First-principles data

CaLa2Se4 [I-42d]; derived from HSE06, and from the study of doping limits (r²SCAN, against HSE06's band edges); Fermi energy range ΔEF between the two doping limits 1.32 eV